{"compound": "ZnSe, doped with 10^19.55 cm⁻³ N, grown at 700 °C with anion share 0.45 and 10^0 bar of hydrogen", "method": "VASP (PBEsol with hybrid band edges)", "log10 of the compensating charge density in e/cm³": 17.62}
{"compound": "Ge: the Ge(001) surface with 1 O, 2 P and 2 H added, structure bfe1fb", "method": "Our DFT code (PBEsol)", "energy difference ΔE with respect to the starting configuration [eV]": 0.02}
{"compound": "NpGe3", "space_group": "P4/mmm, No. 123", "method": "r²SCAN", "max. atomic moment [μB]": 3.35, "spontaneous magnetization [T]": 0.00, "unsigned degree of spin polarisation at EF [%]": 0.0, "E(lowest non-FM order) − E(FM) [meV per magnetic atom]": -121}
{"compound": "CuZn2AlS4", "space_group": "Pnma, No. 62", "method": "r2SCAN+rVV10", "density [g/cm³]": 3.80, "formation energy ΔEcp relative to the most competing phases [meV atom⁻¹]": 36, "cohesive energy (E_coh) [eV/atom]": 3.88}